Computed values

[DFT-r2SCAN] Fe2Mg5O8 [P-3m1]: net spin moment = 0.00 μ_B/atom